DFT results

Sb in solid solution in cubic TaC (Fm-3m, cubic) (rich limits from the elemental reference phases or the onset of spontaneous vacancy formation, neglecting secondary compound phases) was studied in PBEsol on r2SCAN geometries (remark: the same calculation in r2SCAN missed its lab check; may not be converged with the cell's size; this route is in doubt), where its equilibrium activation energy Q for diffusion via C vacancies in the Ta-rich limit, measured from its lowest-energy site equals 5.88 eV and its equilibrium activation energy Q for diffusion via C vacancies in the C-rich limit, measured from its lowest-energy site equals 7.17 eV.